Computed values

Task: estimate the r2SCAN result for Fe2RhIr6 (P-1).
Answer: EFG tensor eigenvalue Vzz for Fe -0.59 ×10²¹ V/m², EFG asymmetry (Fe) 0.86, EFG tensor eigenvalue Vzz for Rh -3.17 ×10²¹ V/m² and EFG asymmetry (Rh) 0.37

Task: estimate the r²SCAN+rVV10 result for HfCu₂TlBr₈ (P1̄, No. 2).
Answer: conduction-band density-of-states effective mass 4.2 m0, effective conduction band density of states (300 K) 2.2e+20 per cm³, energy of the next same-spin conduction band above the lowest conduction band 2.05 eV, valence-band hole effective mass 4.8 m0, density of states effective mass of holes 3.9 m0 and effective density of states in the valence band at room temperature 2e+20 per cm³

Task: estimate the r²SCAN+rVV10 result for AgLaBaTe₂Se (Cmcm, No. 63).
Answer: mean atomic volume 31.9 Å^3/atom

Q: What does r²SCAN+U give for Ti2VO5(OH) (P21/c)?
A: The d ln μ/d ln V of the magnetic moment μ is 0.16 and the K is 164 GPa.